First-principles data

Formula, Symmetry, Functional, Result
Er5Ge3C, P63/mcm, DFT (r2SCAN), ratio of the second-greatest to the greatest of the three principal plasma energies 0.39; share of sunlight that a flat surface absorbs 53 %; transmittance of daylight through a film 10 nm thick 30 %; plasmonic quality −ε1/ε2 at 633 nm 0.00; reflectance at 633 nm 40 %; contrast of the reflectance between polarisations at 633 nm 5 points
AlNi7, I4/mmm, DFT (PBEsol), bulk modulus 218 GPa